Simulation summary

Compound & Symmetry & Case & Theory & Workfunction [eV] \\
\hline
In3GaSe4 & - & Sn substituting for In (site 3 of 3) in a sheet, 8.33% Sn & PBE & 4.12 \\
AuLi$_3$(110) surface & Fm$\bar{3}$m, #225 & 8.8 Å thin film & PBEsol & 3.20 \\
PtPdTe$_2$(11$\bar{2}$0) surface & R3m, #160 & 8.0 Å thin film & PBE & 4.79 \\
AlAuLaMg(110) surface & F$\bar{4}$3m, #216 & 10.2 Å thin film & optB88-vdW & 3.66 \\